First-principles data

Q: What does GGA-PBEsol give for Na substituting for Ti in rock-salt TiC (space group Fm-3m) (1 in 16)?
A: The DOS near EF (about ±0.4 eV) is 0.259 states/eV per atom.

Q: What does r2SCAN-L give for a neutral niobium monovacancy (V_Nb) in Cs2NbCl4I2 (space group I4/mmm, #139) (36-atom cell)?
A: The DOS near EF (about ±0.4 eV) is 0.664 states/eV per atom.

Task: estimate the SCAN+rVV10 result for a neutral tantalum monovacancy (V_Ta) (next to 3 C and 3 N) in TaNbCN (space group P3m1, #156) (48-atom cell).
Answer: DOS near EF (about ±0.4 eV) 0.347 states/eV per atom

Q: What does r2SCAN+SOC give for lead at the magnesium position (Pb_Mg) in Mg2WRh3 (space group P4/mmm, #123) (1 in 8)?
A: The DOS near EF (about ±0.4 eV) is 0.547 states/eV per atom.

Task: estimate the HISS result for orthorhombic copper germanium selenide.
Answer: DOS near EF (about ±0.4 eV) 0.028 states/eV per atom

Task: estimate the r2SCAN+rVV10 result for magnesium at the manganese position (Mg_Mn) in MnFeAs (space group F-43m, #216) (1 in 8) (remark: doubtful: the run may have ended in a false, metastable or unconverged electronic or spin state).
Answer: DOS near EF (about ±0.4 eV) 0.662 states/eV per atom, spin polarization near the Fermi level -2.53 %, net spin magnetisation per cell 37.51 Bohr magnetons and maximum spin magnetic moment on a single atom 3.635 Bohr magnetons

Task: estimate the r²SCAN result for WN (tungsten mononitride) (space group Cmcm, #63).
Answer: DOS near EF (about ±0.4 eV) 0.300 states/eV per atom

Q: What does r²SCAN give for Ge3SiC4 (space group Pm, #6)?
A: The DOS near EF (about ±0.4 eV) is 0.217 states/eV per atom.

Q: What does GGA-PBEsol give for a neutral platinum monovacancy (V_Pt) (next to 2 Mo and 10 Pt) in MoPt5 (space group P-62m, #189) (36-atom cell)?
A: The DOS near EF (about ±0.4 eV) is 0.979 states/eV per atom.

Q: What does revTPSS give for a neutral Ti vacancy in epsilon-Ti2N (space group P42/mnm) (24-atom cell)?
A: The DOS near EF (about ±0.4 eV) is 0.606 states/eV per atom.

Task: estimate the r²SCAN result for tantalum at the scandium position (Ta_Sc) (next to 2 C and 1 N) in Sc4CNSe2 (space group P2/m, #10) (1 in 16).
Answer: DOS near EF (about ±0.4 eV) 0.295 states/eV per atom

Q: What does r²SCAN give for tungsten at the tantalum position (W_Ta) (site 2 of 2) in Ta3Mo8 (space group C2/m, #12) (1 in 9)?
A: The DOS near EF (about ±0.4 eV) is 0.465 states/eV per atom.